r2SCAN+rVV10 gives C<sub>5</sub>N<sub>6</sub> (P3<sub>2</sub>21, no. 154) a shear modulus μ of 4 GPa and a Young's modulus of elasticity of 11 GPa.
r2SCAN meta-GGA gives Cu<sub>2</sub>CdGeTe<sub>4</sub> (I-42m, no. 121) a shear modulus μ of 23 GPa and a Young's modulus of elasticity of 59 GPa.
r2SCAN meta-GGA predicts that Au<sub>6</sub>Cd<sub>8</sub>Al (R-3, no. 148) has a shear modulus μ of 25 GPa and a Young's modulus of elasticity of 68 GPa.
r2SCAN meta-GGA predicts that LaCrOS<sub>2</sub> (Pnma, no. 62) has a shear modulus μ of 53 GPa and a Young's modulus of elasticity of 134 GPa.
r2SCAN meta-GGA gives Na3GaF6 (P21/c) a shear modulus μ of 29 GPa and a Young's modulus of elasticity of 74 GPa.
r2SCAN+rVV10 predicts that LiBa<sub>4</sub>Ag<sub>3</sub> (Pmm2, no. 25) has a shear modulus μ of 9 GPa and a Young's modulus of elasticity of 24 GPa.
r2SCAN meta-GGA predicts that Zr<sub>6</sub>P<sub>2</sub>O (C2/m, no. 12) has a shear modulus μ of 74 GPa and a Young's modulus of elasticity of 190 GPa.
r2SCAN+U gives RaCu(PO<sub>4</sub>)F (P2<sub>1</sub>2<sub>1</sub>2<sub>1</sub>, no. 19) a shear modulus μ of 39 GPa and a Young's modulus of elasticity of 100 GPa.